HISS gives an YHf4Ru5(110) slab (No. 123) (9.1 Å thick layer) an electronic density of states near the Fermi level (within about 0.2 eV) of 0.473 states/eV per atom.
GGA-PBEsol gives a CoPd2(001) slab (No. 12) (17.8 Å thick layer) an electronic density of states near the Fermi level (within about 0.2 eV) of 0.990 states/eV per atom, a spin polarisation of the electronic states near the Fermi level of -70.61 % and a maximum local spin moment of 2.069 μ_B.
HSE06 hybrid DFT gives a SrNiGa3(100) slab (No. 107) (8.5 Å thick layer) an electronic density of states near the Fermi level (within about 0.2 eV) of 0.456 states/eV per atom.
N12 gives a (110)-oriented film of TaRh2Al (approximately 10 Å thick, with In on the outermost Al sites) (remark: doubtful) an electronic density of states near the Fermi level (within about 0.2 eV) of 0.713 states/eV per atom.
GGA-PBEsol predicts that a Ti5MnRh4(110) slab (No. 123) (8.4 Å thick layer) has an electronic density of states near the Fermi level (within about 0.2 eV) of 0.847 states/eV per atom.
HSE06 hybrid DFT gives the (11-20) surface of SrAu2AgZn2 (P-3m1) (8.9 Å film) (remark: doubtful) an electronic density of states near the Fermi level (within about 0.2 eV) of 0.381 states/eV per atom.
HSE06 hybrid DFT predicts that a WNi2(110) slab (No. 71) (10.6 Å thick layer) has an electronic density of states near the Fermi level (within about 0.2 eV) of 0.447 states/eV per atom.
vdW-DF2 predicts that the (110) surface of Nb2V2C3 (C2/m) (8.7 Å film) has an electronic density of states near the Fermi level (within about 0.2 eV) of 0.642 states/eV per atom.
HSE06 hybrid DFT gives GdCuCd (No. 189) an electronic density of states near the Fermi level (within about 0.2 eV) of 0.565 states/eV per atom, a spin polarisation of the electronic states near the Fermi level of 19.08 % and a maximum local spin moment of 7.236 μ_B.
TM predicts that a (010)-oriented film of VCr (~10 Å thick ({110} of the parent cubic lattice), outermost Cr replaced by Fe) has an electronic density of states near the Fermi level (within about 0.2 eV) of 0.888 states/eV per atom.
vdW-DF3-opt1 predicts that a (100)-oriented film of CaMg2Cu4 (≈8-Å-thick layer, indices in the ordered crystal's lattice basis) (remark: doubtful) has an electronic density of states near the Fermi level (within about 0.2 eV) of 0.343 states/eV per atom.
BEEF-vdW predicts that a Sr2Ti2Bi2OF2(100) slab (No. 139) (8.1 Å thick layer) has an electronic density of states near the Fermi level (within about 0.2 eV) of 0.477 states/eV per atom.
DFT-LDA predicts that a (110)-oriented film of Fe4IrAl5 (approximately 8 Å thick, with In on the outermost Al sites) has an electronic density of states near the Fermi level (within about 0.2 eV) of 0.870 states/eV per atom, a spin polarisation of the electronic states near the Fermi level of -31.91 % and a maximum local spin moment of 1.991 μ_B.
r2SCAN meta-GGA predicts that a Heusler ScPt2In(110) slab (9.2 Å thick layer) has an electronic density of states near the Fermi level (within about 0.2 eV) of 0.381 states/eV per atom.
r2SCAN+SOC gives the (311) surface of L12 Pt3In (Pm-3m) (6.0 Å film) an electronic density of states near the Fermi level (within about 0.2 eV) of 0.795 states/eV per atom.
r2SCAN meta-GGA predicts that an YHf2Rh3(110) slab (No. 123) (9.1 Å thick layer) has an electronic density of states near the Fermi level (within about 0.2 eV) of 0.575 states/eV per atom.
BLYP gives a (10-10) film of Mn2Ge (about 14 Å thick, with Fe for the outermost Mn) an electronic density of states near the Fermi level (within about 0.2 eV) of 1.015 states/eV per atom, a spin polarisation of the electronic states near the Fermi level of -21.74 % and a maximum local spin moment of 2.496 μ_B.
GGA-PBEsol predicts that an Y3Co2Sn3(010) slab (No. 12) (4.3 Å thick layer) has an electronic density of states near the Fermi level (within about 0.2 eV) of 0.832 states/eV per atom.
GGA-PBEsol predicts that the (100) surface of Fe2PdNi2 (P4/mbm) (10.1 Å film) has an electronic density of states near the Fermi level (within about 0.2 eV) of 0.885 states/eV per atom, a spin polarisation of the electronic states near the Fermi level of -64.37 % and a maximum local spin moment of 2.974 μ_B.
r2SCAN+D3(BJ)-ATM+SOC predicts that a nanosheet of Pd5SnTe2 (No. 139) (1L nanosheet) has an electronic density of states near the Fermi level (within about 0.2 eV) of 0.427 states/eV per atom.
GGA-PBEsol predicts that a PtAuCuIn(100) slab (No. 119) (4.0 Å thick layer) (remark: doubtful) has an electronic density of states near the Fermi level (within about 0.2 eV) of 0.379 states/eV per atom.
TM gives Z phase (TaCrN) an electronic density of states near the Fermi level (within about 0.2 eV) of 0.353 states/eV per atom.
DFT-LDA predicts that Hf3IrAu2Al3 (No. 189) has an electronic density of states near the Fermi level (within about 0.2 eV) of 0.520 states/eV per atom.
optB88-vdW gives a NaZrS2(11-20) slab (No. 166) (3.6 Å thick layer) an electronic density of states near the Fermi level (within about 0.2 eV) of 0.958 states/eV per atom.